DFT results

oxygen vacancy with an added hydrogen atom near the interface of monoclinic HfO2(001) deposited on amorphous SiO2, located in the monoclinic-phase HfO2, 0.8 Å off interface #2 / DFT-r2SCAN (remark: one site in one model; a metastable level in HSE06; the passivant doesn't stay bonded at the defect; includes a wider rearrangement of the stack; the same calculation in HSE06 missed its lab check) / defect level (+2/+1) measured from the valence band edge of monoclinic HfO2 1.35 eV